First-principles data

formula  space group  functional  E$_{f}$ [eV per atom]
CaCo2O4  Pnma  r2SCAN  -1.92